r2SCAN+rVV10 run on clean (001) surface of GaAs in the c(4×4)α reconstruction, reaction PH3(g) → PH2* + H* (dissociative adsorption; PH2 goes to the Ga atom and H to the As atom) at the two atoms of one dimer (bare Ga and bare As), dimer located midway along its block, lateral cell area 1.28 nm² finished: TS distance between the P and Ga atoms that become bonded = 2.37 angstrom, TS distance between the H and As atoms that become bonded = 1.78 angstrom, transition-state interatomic distance of the P–H bond broken in the reaction = 1.79 angstrom, lower bound on the imaginary frequency of the transition state = 850 1/cm